With HSE, we obtain for a substitutional platinum impurity in diamond-cubic Ge (at the measured lattice, charge -1, spin 1/2, about Cs symmetry, nucleus: Ge with 1 Pt at 2.39 Å and 3 Ge at 2.44 to 2.49 Å, 2.39 Å from the atom with the most spin, mean of 2 alike) (remark: sensitive to the k-mesh; rough, as it's sensitive to the k-mesh; the isotropic part lacks core polarization) an a_iso(⁷³Ge) of -58.7 MHz and a ⁷³Ge anisotropic hf coupling A_aniso (A∥ = A_iso + 2A_aniso) of -5.37 MHz.